Formula, System, Functional, Remark, "ΔE_ads, reactive, from the gas phase (exothermic < 0) [eV]"
GaCl₃ on Si(100)-(2×1) with each dimer atom capped by a single H, "coverage 0.85 per nm², reacted: 1 of its Cl on 1 Si, its Ga on 1 Si, inserted into a surface bond, and in the surface 1 Si-Si bond opened", HSE06-D3//r2SCAN+rVV10, "not checked against measurements; counts from the monomer, though the vapour can be largely dimers; other products may be lower", -0.93